DFT results

With DFT-HSE06, we obtain for a Ge dangling bond (backed by three Ge) with added F near the interface of GeO2 on Ge(001) (model 2) (0.0 Å into the Ge from interface 2) (remark: one site in one model; the site was built around H, so may be tight; a lower structure may be missing; not checked against measurements) a passivation reaction energy (negative if exothermic) exchanging atoms with F2 molecules (Fermi level at mid-gap of Ge) of -3.18 eV and a passivation reaction energy (negative if exothermic) from HF, releasing 1/2 H2 (Fermi level at mid-gap of Ge) of -0.27 eV.

With HISS, we obtain for O vacancy decorated with 2 F atoms near the (001) interface of monoclinic HfO2 on amorphous SiO2 (0.5 Å into the monoclinic HfO2 from interface 2) (remark: one site in one model; includes a wider rearrangement of the stack; not checked against measurements) a passivation reaction energy (negative if exothermic) exchanging atoms with F2 molecules (Fermi level at mid-gap of monoclinic HfO2) of -10.30 eV and a passivation reaction energy (negative if exothermic) from 2 HF, releasing H2 (Fermi level at mid-gap of monoclinic HfO2) of -4.22 eV.

With DFT-r2SCAN, we obtain for a Si dangling bond (backed by three O) with added F near the interface of SiO2 on Si0.75Ge0.25(001) strained to Si (3.6 Å into the amorphous SiO2 from interface 2) (remark: one site in one model; the site was built around H, so may be tight; a lower structure may be missing; not checked against measurements) a passivation reaction energy (negative if exothermic) exchanging atoms with F2 molecules (Fermi level at mid-gap of Si0.75Ge0.25) of -6.18 eV and a passivation reaction energy (negative if exothermic) from HF, releasing 1/2 H2 (Fermi level at mid-gap of Si0.75Ge0.25) of -3.36 eV.